compound & theory & remark & result \\
\hline
monolayer phosphorene stacked on monolayer In2Se3-tet & r²SCAN+rVV10 with HSE06 band edges & - & ΔE$_{c}$ (phosphorene relative to In$_{2}$Se$_{3}$-tet) 0.163 eV \\
SnSe2 on MoSi2N4 & r²SCAN+rVV10 with HSE06 band edges & - & ΔE$_{c}$ (SnSe$_{2}$ relative to MoSi$_{2}$N$_{4}$) -1.45 eV \\
monolayer WSSe stacked on monolayer PtTeSe & r²SCAN+rVV10 with HSE06 band edges & - & ΔE$_{c}$ (WSSe relative to PtTeSe) 1.13 eV \\
monolayer W$_{0.25}$Mo$_{0.75}$Se$_{2}$ stacked on monolayer MoTe$_{2}$ & r²SCAN+rVV10 with HSE06 band edges & - & ΔE$_{c}$ (W0.25Mo0.75Se2 relative to MoTe2) -0.0283 eV \\
monolayer ZrS$_{2}$ stacked on monolayer phosphorene & r²SCAN+rVV10 with HSE06 band edges & unreliable, as it has next to no gap & ΔE$_{c}$ (ZrS$_{2}$ relative to phosphorene) -1.07 eV \\
HfS2 on MoTeS & r²SCAN+rVV10 with HSE06 band edges & - & ΔE$_{c}$ (HfS$_{2}$ relative to MoTeS) -0.111 eV \\
PbI2 on MoSi2N4 & r²SCAN+rVV10 with HSE06 band edges & - & ΔE$_{c}$ (PbI$_{2}$ relative to MoSi$_{2}$N$_{4}$) -0.676 eV \\
PtSTe on Mo0.25W0.75S2 & r²SCAN+rVV10 with HSE06 band edges & - & ΔE$_{c}$ (PtSTe relative to Mo$_{0.25}$W$_{0.75}$S$_{2}$) 0.106 eV \\
monolayer PtSeS stacked on monolayer MoSe$_{2}$ & r²SCAN+rVV10 with HSE06 band edges & - & ΔE$_{c}$ (PtSeS relative to MoSe$_{2}$) -0.667 eV \\
monolayer PtSeS stacked on monolayer W$_{0.75}$Mo$_{0.25}$Te$_{2}$ & r²SCAN+rVV10 with HSE06 band edges & - & ΔE$_{c}$ (PtSeS relative to W0.75Mo0.25Te2) -0.847 eV \\
monolayer PdSe$_{2}$ stacked on monolayer PtTe$_{2}$ & r²SCAN+rVV10 with HSE06 band edges & - & ΔE$_{c}$ (PdSe$_{2}$ relative to PtTe$_{2}$) 0.286 eV \\
monolayer In2Se3-oct stacked on monolayer GaS & r²SCAN+rVV10 with HSE06 band edges & - & ΔE$_{c}$ (In$_{2}$Se$_{3}$-oct relative to GaS) -1.83 eV \\
monolayer PtTeSe stacked on monolayer MoSe$_{2}$ & r²SCAN+rVV10 with HSE06 band edges & - & ΔE$_{c}$ (PtTeSe relative to MoSe$_{2}$) -0.623 eV \\
monolayer MoTe$_{2}$ stacked on monolayer W$_{0.5}$Mo$_{0.5}$Se$_{2}$ & r²SCAN+rVV10 with HSE06 band edges & - & ΔE$_{c}$ (MoTe2 relative to W0.5Mo0.5Se2) -0.0526 eV \\
monolayer MoSeTe stacked on monolayer MoSi$_{2}$N$_{4}$ & r²SCAN+rVV10 with HSE06 band edges & - & ΔE$_{c}$ (MoSeTe relative to MoSi$_{2}$N$_{4}$) 0.230 eV \\
monolayer MoTeSe stacked on monolayer PtTe$_{2}$ & r²SCAN+rVV10 with HSE06 band edges & - & ΔE$_{c}$ (MoTeSe relative to PtTe$_{2}$) -0.175 eV \\
GeSe on WSi2N4 & r²SCAN+rVV10 with HSE06 band edges & - & ΔE$_{c}$ (GeSe relative to WSi$_{2}$N$_{4}$) -0.151 eV \\
TeO2 on TiNBr & r²SCAN+rVV10 with HSE06 band edges & - & ΔE$_{c}$ (TeO$_{2}$ relative to TiNBr) 2.40 eV \\
WTeS on MoSeTe & r²SCAN+rVV10 with HSE06 band edges & - & ΔE$_{c}$ (WTeS relative to MoSeTe) -0.893 eV \\
monolayer PtTeSe stacked on monolayer PtTe$_{2}$ & r²SCAN+rVV10 with HSE06 band edges & unreliable, as it has next to no gap & ΔE$_{c}$ (PtTeSe relative to PtTe$_{2}$) -0.316 eV \\
monolayer ZnPS$_{3}$ stacked on monolayer MoO$_{3}$ & r²SCAN+rVV10 with HSE06 band edges & unreliable, as it has next to no gap & ΔE$_{c}$ (ZnPS$_{3}$ relative to MoO$_{3}$) 2.88 eV \\
monolayer PtTeSe stacked on monolayer MoSTe & r²SCAN+rVV10 with HSE06 band edges & unreliable, as it has next to no gap & ΔE$_{c}$ (PtTeSe relative to MoSTe) -1.03 eV \\
monolayer PtTeS stacked on monolayer WSSe & r²SCAN+rVV10 with HSE06 band edges & unreliable, as it has next to no gap & ΔE$_{c}$ (PtTeS relative to WSSe) -1.72 eV \\
monolayer WSSe stacked on monolayer ZrSeS & r²SCAN+rVV10 with HSE06 band edges & - & ΔE$_{c}$ (WSSe relative to ZrSeS) 1.51 eV \\
WTeS on MoTeS & r²SCAN+rVV10 with HSE06 band edges & - & ΔE$_{c}$ (WTeS relative to MoTeS) 0.321 eV \\
SnS2 on HfS3 & r²SCAN+rVV10 with HSE06 band edges & - & ΔE$_{c}$ (SnS$_{2}$ relative to HfS$_{3}$) -0.269 eV \\
monolayer PbFI stacked on monolayer MoO$_{3}$ & r²SCAN+rVV10 with HSE06 band edges & unreliable, as it has next to no gap & ΔE$_{c}$ (PbFI relative to MoO$_{3}$) 2.06 eV \\
monolayer W$_{0.25}$Mo$_{0.75}$Se$_{2}$ stacked on monolayer Sb$_{2}$Te$_{2}$Se & r²SCAN+rVV10 with HSE06 band edges & - & ΔE$_{c}$ (W0.25Mo0.75Se2 relative to Sb2Te2Se) 0.657 eV \\
monolayer CdI$_{2}$ stacked on monolayer In2Se3-oct & r²SCAN+rVV10 with HSE06 band edges & - & ΔE$_{c}$ (CdI$_{2}$ relative to In$_{2}$Se$_{3}$-oct) 1.82 eV \\
MoTeS on PtTe2 & r²SCAN+rVV10 with HSE06 band edges & unreliable, as it has next to no gap & ΔE$_{c}$ (MoTeS relative to PtTe$_{2}$) -0.566 eV \\
monolayer PbI$_{2}$ stacked on monolayer BiOI & r²SCAN+rVV10 with HSE06 band edges & - & ΔE$_{c}$ (PbI$_{2}$ relative to BiOI) 0.503 eV \\
monolayer ZrS$_{2}$ stacked on monolayer WTeS & r²SCAN+rVV10 with HSE06 band edges & - & ΔE$_{c}$ (ZrS$_{2}$ relative to WTeS) -0.604 eV \\